Compound  System  Method  Remark  Result
2H-stacked MoTe2 (P63/mmc) in which arsenic substitutes for 1.56% of the tellurium atoms (impurity density 4.1×10²⁰ cm⁻³)  bulk layered material, ordered neutral dopants, lattice constants fixed at pristine r2SCAN+rVV10 values, SOC neglected  TASK on r²SCAN+rVV10 geometries  not checked against measurements  magnetic moment per dopant atom 0.39 μB; local spin moment m_As 0.04 μB; magnetic moment on the neighbours of As 0.12 μB
Zn2SnO4 (P4122) with Ti at 3.1×10²¹ cm⁻³ on 12.5% of Zn sites  neutral impurity under periodic boundary conditions, site surrounded by 6 O, cell held at the undoped r2SCAN lattice, without spin-orbit coupling  HSE06 on r²SCAN geometries  not checked against measurements; unreliable, as the coarse k-mesh may polarize the carriers falsely  magnetic moment per dopant atom 1 μB; local spin moment m_Ti 0.88 μB; magnetic moment on the neighbours of Ti -0.02 μB
AlN in the P63mc structure containing 6.7×10²⁰ silicon impurities per cubic centimeter on 1.39% of the aluminum lattice positions  periodic array of neutral dopants, undoped r2SCAN lattice, site symmetry m, no SOC  TASK on r²SCAN geometries  not checked against measurements; another form is close in energy, and other methods may prefer it  magnetic moment per dopant atom 1 μB; local spin moment m_Si 0.12 μB; magnetic moment on the neighbours of Si 0.12 μB
MgZnO2 (Pmc21) with 12.5% of the Mg sites occupied by Nb (2.6×10²¹ cm⁻³)  neutral dopants arranged periodically in an ordered alloy, fixed undoped r2SCAN cell, without spin-orbit interaction  LAK on r²SCAN geometries  not checked against measurements  magnetic moment per dopant atom 2.06 μB; local spin moment m_Nb 1.50 μB; magnetic moment on the neighbours of Nb 0.13 μB